r2SCAN+rVV10 gives MoO2Cl2 adsorbed on a full inhibitor layer of tris(dimethylamino)(methyl)silane (bound by SiMe(NMe2)3 + H* → SiC5H15N2* + C2H7N; 1.8 per nm²) on a-Al<sub>2</sub>O<sub>3</sub> slab with 7.2 surface OH per nm² (1.11 nm² periodic slab model) (remark: one patch of a glass that a learned potential made; the slab has a lower form) a shortest O–H distance between the molecule and the surface (O in the molecule, H in the surface) of 1.77 Å, a shortest Mo–N distance between the molecule and an inhibitor (Mo in the molecule, N in the inhibitor) of 2.28 Å, a precursor Mo height above the top non-hydrogen atom of the undisturbed layer of -1.2 Å and a sum of the Bader net atomic charges over the adsorbed molecule of -0.32 e.

r2SCAN+rVV10 predicts that isopropoxodimethylaluminium adsorbed on a full inhibitor layer of bis(dimethylamino)dimethylsilane (bound by SiMe2(NMe2)2 + H* → SiC4H12N* + C2H7N; 2.1 per nm²), less one molecule per cell, on a-SiO<sub>2</sub> slab with 4.1 surface OH per nm² (1.45 nm² periodic slab model) (remark: one patch of a glass that a learned potential made; the reference layer relaxed to a lower form; the slab has a lower form) has a shortest O–H distance between the molecule and the surface (O in the molecule, H in the surface) of 1.50 Å, a shortest Al–N distance between the molecule and an inhibitor (Al in the molecule, N in the inhibitor) of 2.03 Å, a precursor Al height above the top non-hydrogen atom of the undisturbed layer of 0.3 Å and a sum of the Bader net atomic charges over the adsorbed molecule of 0.05 e.

r2SCAN+rVV10 gives MoO2Cl2 adsorbed on a full inhibitor layer of (dimethylamino)trimethylsilane (bound by SiMe3(NMe2) + H* → SiC3H9* + C2H7N; 2.5 per nm²) on a-HfO<sub>2</sub> slab with 6.7 surface OH per nm² (1.19 nm² periodic slab model) (remark: one patch of a glass that a learned potential made) a shortest O–H distance between the molecule and the surface (O in the molecule, H in the surface) of 1.75 Å, a shortest Mo–O distance between the molecule and the surface (Mo in the molecule, O in the surface) of 2.07 Å, a precursor Mo height above the top non-hydrogen atom of the undisturbed layer of -3.2 Å and a sum of the Bader net atomic charges over the adsorbed molecule of -0.25 e.